Calculations on a substitutionally disordered alloy of NiTixMn1−xO3 (x = 0.5) in R-3 with r2SCAN+U yield a mean sizes of spin moments in atomic spheres (Ni) of 1.67 μB, a mean sizes of spin moments in atomic spheres (Mn) of 2.54 μB and a mean sizes of spin moments in atomic spheres (O) of 0.07 μB.